Within DFT (r2SCAN), the (100) surface of Sc4Hf3O12 (P-1) is found to have an Ead (intact H2, r2SCAN) of -0.16 eV. Within DFT (r2SCAN), pyrochlore-type La2Zr2O7(210) is found to have an Ead (intact H2, r2SCAN) of -0.23 eV. Within DFT (r2SCAN), the (40-1) surface of La3Nb8O24 (C2/m) is found to have an Ead (intact H2, r2SCAN) of -0.14 eV. The (010) surface of NaYSiO4 (Pnma) was studied in DFT (r2SCAN), where its Ead (intact H2, r2SCAN) equals -0.22 eV.